{"compound": "cubic gallium mononitride", "method": "r²SCAN+D3(BJ)", "remark": "doubtful: it includes the strain energy of another functional's geometry", "energy relative to wurtzite [meV atom⁻¹]": 8.61}
{"compound": "layered hexagonal aluminium nitride", "system": "input structure in space group P63/mmc", "method": "AM05", "remark": "doubtful: it includes the strain energy of another functional's geometry", "energy relative to wurtzite [meV atom⁻¹]": 88.85}